[ωB97M-V/C-PCM//B3LYP-D4] H3PO4 attack on a GaF2(H2O)-NHGa(OH)2(H2O) cluster representing GaN with Ga–N bond rupture in aqueous medium, plus 3 explicit H2O, etchant conc. 1 M, route beginning with attachment of the incoming group to the metal (remark: this method missed its lab check; includes the metal's uptake of water; the metal may hold too few waters; forms with a further bridge, which can be much lower, were left out): ΔGRC relative to isolated reactants (T = 25 °C) = -33.3 kJ/mol, Gibbs energy of activation Δ‡G for TS1 measured from the isolated reactants (formation of the Ga-O bond, 25 °C) = -16.2 kJ/mol, ΔG of the intermediate vs. separated reactants (bond intact, new ligand other than H2O on the metal, 25 °C) = -56.5 kJ/mol, G_rel of the second TS (Ga–N bond rupture with 2 H transfers, 25 °C, isolated reactants = 0) = 26.4 kJ/mol, G(product complex) − G(separated reactants) at 25 °C = -82.9 kJ/mol
[LC-ωPBE-D3(BJ)/SMD//B3LYP-D4] the aqueous oxidation of the Si-Ge bond of SiH2(GeH3)-GeH3 (a cluster model of SiGe) by H2O2, 2 further explicit waters, etchant at 1 mol/L, multistep oxidation (remark: this method missed its lab check): ΔGRC relative to isolated reactants (T = 25 °C) = 25.5 kJ/mol, G(TS1) − ΣG(isolated reactants) at 25 °C (Si–O bond formation and 2 H transfers) = 126.1 kJ/mol, Gibbs free energy of the intermediate (adduct) relative to the separated reactants at 25 °C = 128.0 kJ/mol, ΔG‡ of TS2 measured from the separated reactants at 25 °C (Ge–O formation with Si–Ge and O–O scission and H transfer) = 149.6 kJ/mol, G(product complex) − G(separated reactants) at 25 °C = -395.1 kJ/mol
[LC-ωPBE-D3(BJ)/SMD//B3LYP-D4] Si(OH)3-CH2F cluster (modelling a low-k film, as deposited or after a plasma) undergoing H3O⁺-assisted hydrolysis of its Si-C bond in water, with 3 extra explicit water molecules and 1 M etchant, via an associative route (remark: this method missed its lab check; probably too high, as the hydronium must stay beside the bond): ΔGRC relative to isolated reactants (T = 25 °C) = 31.0 kJ/mol, Gibbs energy of activation Δ‡G for TS1 measured from the isolated reactants (formation of the Si-O bond, 25 °C) = 66.3 kJ/mol, Gibbs free energy of the intermediate (adduct) relative to the separated reactants at 25 °C = 58.2 kJ/mol, Gibbs free energy of TS2 (Si–C bond cleavage with 2 H transfers) relative to the separated reactants at 25 °C = 194.1 kJ/mol, G(product complex) − G(separated reactants) at 25 °C = -63.3 kJ/mol
[ωB97M-V/SMD//B3LYP-D4] attack of H3PO4 on SiF3-OSn(OH)3 (a cluster representing tin silicate) that breaks the Si–O bond in water, with 3 extra explicit water molecules and 1 M etchant, via an associative route (remark: this method missed its lab check; includes the metal's uptake of water; the metal may hold too few waters; forms with a further bridge, which can be much lower, were left out): ΔGRC relative to isolated reactants (T = 25 °C) = -51.3 kJ/mol, Gibbs energy of activation Δ‡G for TS1 measured from the isolated reactants (formation of the Si-O bond, 25 °C) = -19.9 kJ/mol, ΔG for forming the first intermediate, an adduct, from the separate reactants at 25 °C = -49.8 kJ/mol, ΔG‡ of TS2 (2 H transfers) measured from the separated reactants at 25 °C = -16.2 kJ/mol, relative free energy at 25 °C of the adduct formed as the second intermediate, with the sum of the isolated reactants set to zero = -31.2 kJ/mol, free-energy change at 25 °C on going from the isolated reactants to the third transition state (formation of the Si-O bond) = -21.1 kJ/mol
[LC-ωPBE-D3(BJ)/SMD//B3LYP-D4] the aqueous cleavage of the Sc-O bond of ScCl2(H2O)-OSc(OH)2(H2O) (a cluster model of Sc2O3) by acid hydrolysis with H3O⁺, 3 further explicit waters, etchant at 1 mol/L, hydrolysis (remark: this method missed its lab check; includes the metal's uptake of water; the metal may hold too few waters; forms with a further bridge, which can be much lower, were left out): ΔGRC relative to isolated reactants (T = 25 °C) = -133.5 kJ/mol, free energy barrier to Sc–O bond breaking measured from the isolated reactants at 25 °C = -77.2 kJ/mol, G(product complex) − G(separated reactants) at 25 °C = -94.9 kJ/mol
[PBE0-D3(BJ)/SMD//B3LYP-D4] the aqueous cleavage of the Si-Ge bond of SiH(GeH3)2-GeH3 (a cluster model of SiGe) by HF with H3O⁺, 3 further explicit waters, etchant at 1 mol/L, its parts already together, direct path with no adduct (remark: this method missed its lab check): ΔGRC relative to isolated reactants (T = 25 °C) = 28.5 kJ/mol, Gibbs free energy of the transition state (Si–F formation, Si–Ge cleavage, 3 H transfers) relative to the separated reactants at 25 °C = 143.7 kJ/mol, G(product complex) − G(separated reactants) at 25 °C = -13.3 kJ/mol
[PBE0-D3(BJ)/SMD//B3LYP-D4] wet-chemical oxidation of the Si-C bond of Si(OH)2F-CH3 (low-k organosilicate cluster model) by aqueous CH3CO3H, 3 additional explicit water molecules, 1 M etchant, stepwise oxidation (remark: this method missed its lab check): ΔGRC relative to isolated reactants (T = 25 °C) = 13.5 kJ/mol, Gibbs free energy of the intermediate (adduct) relative to the separated reactants at 25 °C = 60.3 kJ/mol, Gibbs energy of the second transition state relative to the separated reactants (C-O forms, Si-C breaks and O-O breaks, 25 °C) = 125.3 kJ/mol, G(product complex) − G(separated reactants) at 25 °C = -316.0 kJ/mol
[LC-ωPBE-D3(BJ)/SMD//B3LYP-D4] Si–Si scission by aqueous HF/H3O⁺ in Si(SiH3)2F-SiH3 (Si cluster model), reactants plus 3 explicit H2O, preformed etchant complex conc. 1 M, associative mechanism (remark: this method missed its lab check): ΔGRC relative to isolated reactants (T = 25 °C) = 33.1 kJ/mol, Gibbs free energy of the intermediate (adduct) relative to the separated reactants at 25 °C = 58.0 kJ/mol, second transition-state free energy at 25 °C for silicon–silicon bond cleavage with 3 hydrogen transfers, referenced to infinitely separated reactants = 147.9 kJ/mol, G(product complex) − G(separated reactants) at 25 °C = -61.5 kJ/mol